DFT results

Formula; Symmetry; Case; Theory; Remark; Result
non-crystalline Si3N4 with 4.3 surface NH2 and 4.3 surface NH per square nanometer; -; "reaction Hf(NMe2)4 → HfC8H24N4* (in which the surface's N-Si bond parts; Hf(NMe2)4 = tetrakis(dimethylamido)hafnium), supercell area of 1.16 nm²"; r²SCAN+rVV10; "one patch of a glass that a learned potential made; the slab has a lower form"; Bader net atomic charge of the reacting Si at the saddle point 3.07 e
4H-SiC; P6_3mc; magnesium incorporated on the silicon sublattice, most stable geometry for each charge state; DD-r²SCAN; not checked against measurements; "Ω_rel for q = -2 with EF at the valence-band maximum 8.1 Å^3; ΔV_rel (q = -2, EF = EC) 7.1 Å^3; dE_f/dε_∥ ((001) biaxial strain, tension positive, charge state -2, EF = E_VBM) -167 meV/%; formation energy change per unit tensile strain under [100] uniaxial stress, q = -2, EF at the valence band maximum -67 meV/%"
interstitial Cu atom in hydrogenated amorphous silicon containing 10 at.% hydrogen; -; EF at midgap; DD-PBE0 on r²SCAN geometries; "not checked against measurements; a learned potential made the glass"; most stable charge state 1 e
rutile TiO2 with 3 Ga for Ti and 1 interstitial Ga in 16 formula units; -; lowest arrangement found, stress-free, space group P1, the ideal rutile cell's axes a ≤ b; LDA; "the same calculation in PBEsol on the r2SCAN+rVV10 structure missed its lab check; the rutile cell can't hold a distortion that may lower it"; "ε∞ along a 6.04; ion-clamped dielectric constant along b 5.97; optical permittivity ε∞ along c 7.21"
gas-phase dissociation SiCpCl → SiCl + Cp; -; -; r²SCAN-D4//ωB97X-D3(BJ); not checked against measurements; BDE at 0 K 3.07 eV
bare (111) face of copper; -; "reaction [C4H9S]* + HfI4 → I* + [C4H9S]HfI3 at a full inhibitor layer of butanethiol (bound by BuSH → C4H9S* + ½ H2; 6.1 per nm²), less one molecule per cell,, supercell area of 1.48 nm²"; optB88-vdW//r²SCAN+rVV10; "not checked against measurements; from a constrained structure, not a true saddle"; "transition-state energy relative to the separated reactants 0.87 eV; activation barrier from the adsorbed state 1.70 eV"
AlN with 33.3% cation-site Sc doping in the layered-hexagonal (h-BN-type) phase, layers held planar; -; on a wurtzite-phase (0001) template at -2% epitaxial strain, single quasirandom Al32Sc16N48 supercell; HSE06 on r²SCAN+rVV10 geometries; not checked against measurements; energy difference from the wurtzite film, E − E_film(wurtzite) 375.0 meV per formula unit
GaAs; -; gallium vacancy defect complexed with an arsenic vacancy defect, charge 0, atom: As with 4 Ga at 2.40 to 2.50 Å, 4.0 Å from the defect; HSE06 ΔSCF on r²SCAN geometries; "such values missed their lab check; one k-point can split like atoms by about 0.3 eV"; As 3d core-level binding energy shift from the defect-free crystal 0.32 eV
Pt (single atom) / free-standing pristine 1L 1H-MoS2; -; at its landing site; r²SCAN+rVV10; -; "Bader partial charge of platinum 0.09 e; local magnetic moment on the Pt atom from Hirshfeld partitioning 0.00 μ_B; net magnetic moment (spin) 0 μ_B; minimum Pt–S distance 2.28 Å; minimum Pt–Mo distance 2.71 Å"
hcp Ru(0001) / W-terminated W5Si3-type W5Si3(110) junction; -; written bottom/top, 16:3 surface unit cells matched, mismatch strain up to 0.9%, each crystal twisted by 9° from the previous one (close-packed rows); PBEsol; "the same calculation in r2SCAN missed its lab check; an idealized interface; a lower structure may exist"; Wa for W5Si3 over Ru 5.69 J/m2
SiOCH model surface of methylated a-SiO2 (2.8 Si-CH3/nm², 1.4 OH/nm²); -; "reaction O-[C3H9Si]* + Ta(NMe2)5 → O-Ta(NMe2)4* + [C3H9Si]NMe2 (Ta(NMe2)5 = pentakis(dimethylamido)tantalum) at a full inhibitor layer of (dimethylamino)trimethylsilane (bound by SiMe3(NMe2) + H* → SiC3H9* + C2H7N; 0.7 per nm²), 1.45 nm² supercell, gas pressure 10 Pa"; transition-state theory on ωB97M-V//r²SCAN+rVV10; "not checked against measurements; a higher saddle may lie on the way; from a constrained structure, not a true saddle; one patch of a glass that a learned potential made; the separated products may be too high; the slab may have a lower form; with estimated vibrations"; "base-10 logarithm of the per-site net rate in s⁻¹ at 150 °C, assuming no competing reactions -22.0; base-10 logarithm of the per-site net rate in s⁻¹ at 250 °C, assuming no competing reactions -18.2; base-10 logarithm of the per-site net rate in s⁻¹ at 350 °C, assuming no competing reactions -15.6"
MgO; -; barium incorporated on the magnesium sublattice, uncharged; PBEsol; -; onsite force constant Φii of the barium atom along any direction 18.5 eV/Å²
cyclo[C(CHCH2)CHCHCHCH](ads) + O(ads) → cyclo[C(CHCH)CHCHCHCH](ads) + OH(ads) on Ru(10-11); -; -; harmonic transition-state theory on r²SCAN+rVV10//rev-vdW-DF2; the same calculation in rev-vdW-DF2 missed its lab check on barriers; "log10 k_fwd (s⁻¹ per site, unit coverages) at 200 °C 0.2; log10 k_fwd (s⁻¹ per site, unit coverages) at 300 °C 2.5; log10 k_fwd (s⁻¹ per site, unit coverages) at 400 °C 4.1; log10(k_rev/s⁻¹) at 300 °C, per site at unit coverages 4.2"
the reaction MoO2(NH3)Br* → MoO2Br* + NH3* on Mo/N-terminated β-Mo2N(001); -; -; optB88-vdW//rev-vdW-DF2; "this method puts whole depositions too far uphill; the program warned about an electronic state"; reaction energy with each species adsorbed separately -0.07 eV
one Ir atom on free-standing monolayer h-BN with a four-atom hole (one B and its three neighbours); -; at the transition state for passing through; r²SCAN+rVV10; -; "atom-to-midplane distance of the sheet 0.00 Å; Bader partial charge of iridium -0.29 e; local magnetic moment on the Ir atom from Hirshfeld partitioning 0.99 μ_B; net magnetic moment (spin) 1 μ_B; minimum Ir–B distance 2.14 Å; distortion energy of the sheet 2.91 eV"
F on O's site in amorphous In-Ga-Zn oxide (In:Ga:Zn = 2:1:3); -; at an O site originally bonded to In at 2.05 Å, Zn at 2.16 Å, In at 2.28 Å, In at 2.29 Å, Fermi level at the conduction band minimum, against ½F2 and ½O2; r2SCAN; "a learned potential made the glass; not checked against measurements; one site in one model"; E_f (q = +1) -1.57 eV